When In3Ga2P5 (I-4m2) (uniaxial strain ε = +2.4% along [100]) is calculated with GGA-PBE, the effective mass of electrons is 0.05 m_e.